At the optB86b-vdW level, Nb substituting for In in Ti2InN [P63/mmc] (1 in 8) shows a density of states within about 0.4 eV of the Fermi energy of 0.599 states/eV per atom. At the GGA-PBEsol level, C4Ge2Si5Sn [#25] shows a density of states within about 0.4 eV of the Fermi energy of 0.156 states/eV per atom. At the r²SCAN+SOC level, Ca6IrPdSr2 [#225] shows a density of states within about 0.4 eV of the Fermi energy of 0.693 states/eV per atom. According to DFT-LDA, a neutral vacancy on the Sn sublattice (next to 3 Sb and 3 Se) in Sb2Se3Sn6Te [#2] (36 atoms per supercell) (remark: doubtful: the cells may differ in a second way, such as a distortion that only some of them made, so their differences needn't come from the stated change) has a density of states within about 0.4 eV of the Fermi energy of 0.451 states/eV per atom. According to MS-B86bl, AgF6Pt [#163] has a density of states within about 0.4 eV of the Fermi energy of 0.729 states/eV per atom. At the HSE level, a neutral Pt-on-Ni antisite in MoPtPdNi [P4mm] (32-atom cell) shows a density of states within about 0.4 eV of the Fermi energy of 0.551 states/eV per atom. According to HSE, a substitutional I impurity at the Te site (site 1 of 3) in PdPt3Te8 [#12] (substitution level 1/24) (remark: doubtful: the cells may differ in a second way, such as a distortion that only some of them made, so their differences needn't come from the stated change) has a density of states within about 0.4 eV of the Fermi energy of 0.309 states/eV per atom. At the r²SCAN level, S substituting for O in Zr6NO [R32] (1 in 4) shows a density of states within about 0.4 eV of the Fermi energy of 0.646 states/eV per atom. According to r²SCAN, neutral P on the Au site in AuLa2P4Pd3 [#115] (40 atoms per supercell) has a density of states within about 0.4 eV of the Fermi energy of 0.337 states/eV per atom. According to HSE, Si8Ta2TiZr [#38] has a density of states within about 0.4 eV of the Fermi energy of 0.342 states/eV per atom. Experiment gives Mn3Si (Fm-3m) an ordered moment of 0.19 μB (DO3, for Mn, A,C site). At the r²SCAN level, Mn3Si [Fm-3m] shows a density of states within about 0.4 eV of the Fermi energy of 0.622 states/eV per atom, a spin polarization near E_F of -39.10 % and a largest local magnetic moment (spin contribution) of 1.696 μB. According to GGA-PBEsol, a neutral Nb vacancy (site 2 of 3) in TaNb3V2C3 [P3m1] (36-atom cell) has a density of states within about 0.4 eV of the Fermi energy of 0.581 states/eV per atom. At the GGA-PBEsol level, a neutral Yb vacancy in YbRu2Si2 [I4/mmm] (25-atom cell) (remark: doubtful: the average over energy may be far from the value at the Fermi level itself, and can even change the other way) shows a density of states within about 0.4 eV of the Fermi energy of 2.838 states/eV per atom. According to r²SCAN, a neutral vacancy on the Mn sublattice in Mn3Nb2Rh [#194] (36 atoms per supercell) has a density of states within about 0.4 eV of the Fermi energy of 1.057 states/eV per atom. At the GGA-PBEsol level, NbNi8Pt3 [#156] shows a density of states within about 0.4 eV of the Fermi energy of 1.331 states/eV per atom, a spin polarization near E_F of -28.37 % and a largest local magnetic moment (spin contribution) of 0.526 μB. At the GGA-PBEsol level, Zn substituting for Cu in Pt2CuAl [Pmmm] (1 in 8) shows a density of states within about 0.4 eV of the Fermi energy of 0.235 states/eV per atom.